Q: What does r2SCAN give for Ca<sub>2</sub>MgPd<sub>2</sub> in Immm, no. 71?
A: The lowest optical-branch frequency at the BZ center (negative for an imaginary mode) is 94.91 cm⁻¹.

Q: What does PET-OMAD-S (machine-learned potential) give for SrCaZr2N4 in P4mm?
A: The lowest optical-branch frequency at the BZ center (negative for an imaginary mode) is -82.65 cm⁻¹.

Task: estimate the PBEsol result for CaZnGa in P6<sub>3</sub>/mmc, no. 194.
Answer: lowest optical-branch frequency at the BZ center (negative for an imaginary mode) 39.01 cm⁻¹

Q: What does r2SCAN give for MoFe2Rh in I4/mmm (remark: doubtful)?
A: The lowest optical-branch frequency at the BZ center (negative for an imaginary mode) is 142.3 cm⁻¹.